First-principles data

compound & system & functional & remark & result \\
\hline
amorphous oxide with a metal composition of In:Ga:Zn = 2:1:3 & 12 Ga atoms, defect-free, melt-quenched sample 5 & r2SCAN & such values missed their lab check; a learned potential made the glass & mean absolute ⁷¹Ga quadrupolar coupling constant C_Q over all sites 16.7 MHz; average absolute nuclear quadrupole coupling constant (C_Q) of ⁷¹Ga for the 9 sites with 4-fold oxygen coordination 16.5 MHz; average absolute nuclear quadrupole coupling constant (C_Q) of ⁷¹Ga for the 3 sites with 5-fold oxygen coordination 17.3 MHz \\
amorphous Ga-Zn mixed oxide with a molar Ga-to-Zn ratio of 1:1 & 36 Ga atoms, defect-free, melt-quenched sample 7 & r2SCAN & such values missed their lab check; a learned potential made the glass & mean absolute ⁷¹Ga quadrupolar coupling constant C_Q over all sites 16.6 MHz; average absolute nuclear quadrupole coupling constant (C_Q) of ⁷¹Ga for the 31 sites with 4-fold oxygen coordination 16.5 MHz; average absolute nuclear quadrupole coupling constant (C_Q) of ⁷¹Ga for the 4 sites with 5-fold oxygen coordination 17.5 MHz \\
amorphous Ga-Zn mixed oxide with a molar Ga-to-Zn ratio of 5:1 & 60 Ga atoms, defect-free, melt-quenched sample 3 & HSE06 on r2SCAN geometries & such values missed their lab check; a learned potential made the glass & mean absolute ⁷¹Ga quadrupolar coupling constant C_Q over all sites 18.4 MHz; average absolute nuclear quadrupole coupling constant (C_Q) of ⁷¹Ga for the 38 sites with 4-fold oxygen coordination 19.2 MHz; average absolute nuclear quadrupole coupling constant (C_Q) of ⁷¹Ga for the 20 sites with 5-fold oxygen coordination 17.5 MHz \\